Computed values

Q: What does HSE06 hybrid DFT give for LuMg2Cr3S8 in R-3m?
A: The computed band gap E$_{g}$ is 2.6 eV.

Q: What does r2SCAN meta-GGA give for Ca$_{2}$Rh$_{3}$ZnGa$_{4}$ in P$\bar{4}$m2?
A: The rhodium 4d occupation number per atom is 8.6, the centre of gravity of the occupied Rh 4d states with respect to the Fermi energy is -2.44 eV, the zinc 3d occupation number per atom is 9.9, the centre of gravity of the occupied Zn 3d states with respect to the Fermi energy is -7.68 eV, the gallium 4s occupation number per atom is 1.3 and the centre of gravity of the occupied Ga 4s states with respect to the Fermi energy is -6.81 eV.

Task: estimate the r2SCAN+U result for NiSeO$_{3}$ (nickel(II) selenite) in Pnma.
Answer: stiffness coefficient c$_{44}$ 88.4 GPa, stiffness coefficient c$_{55}$ 65.5 GPa and stiffness coefficient c$_{66}$ 59.5 GPa

Task: estimate the r2SCAN+rVV10 result for SnSb2Te4 in Cmcm.
Answer: L* 86, redness (a*) 0.00, colour coordinate b* 0.00 and chroma in the CIE L*a*b* colour space 0.00

Q: What does r2SCAN+rVV10 give for C$_{10}$H$_{8}$O$_{5}$ in P$\bar{1}$?
A: The energy above the convex hull is 240 meV per atom, the E$_{coh}$ is 5.19 eV per atom and the ρ$_{calc}$ is 1.55 g/cc.

Task: estimate the r2SCAN+rVV10 result for PdSnTe$_{4}$ in P2/m.
Answer: average partial charge on palladium by Bader partitioning -0.13 e, average partial charge on tin by Bader partitioning 0.73 e and average partial charge on tellurium by Bader partitioning -0.15 e

Task: estimate the r2SCAN meta-GGA result for NiCo$_{2}$IrSe$_{8}$ in P2/m.
Answer: magnetic moment at the Ni site -1.13 μB and magnetic moment at the Co site 1.41 μB

Q: What does r2SCAN meta-GGA give for ScHf6N8 in Fm-3m?
A: The Im ε$_{inter}$ at ħω = 0.5 eV is 2.1, the Im ε$_{inter}$ at ħω = 0.75 eV is 0.44, the Im ε$_{inter}$ at ħω = 1 eV is 0.19, the Im ε$_{inter}$ at ħω = 1.25 eV is 0.14, the Im ε$_{inter}$ at ħω = 1.5 eV is 0.17 and the Im ε$_{inter}$ at ħω = 2 eV is 2.6.